First-principles data

Sc3Zn4Ga2 (space group C2/m) by r2SCAN meta-GGA -> closest Zn–Zn contact distance 2.46 Å, nearest-neighbour Zn–Ga distance 2.50 Å, nearest-neighbour Sc–Zn distance 2.87 Å
cubic KUO$_3$ (space group Pm$\bar{3}$m, no. 221) by r2SCAN+U -> nearest-neighbour U–O distance 2.15 Å, nearest-neighbour K–O distance 3.05 Å
orthorhombic MgAuGa (space group Pnma, no. 62) by r2SCAN meta-GGA -> nearest-neighbour Au–Ga distance 2.58 Å, nearest-neighbour Mg–Au distance 2.85 Å
monoclinic MnFe$_5$ (space group Cm, no. 8) by r2SCAN meta-GGA -> closest Fe–Fe contact distance 2.46 Å, closest Mn–Mn contact distance 2.46 Å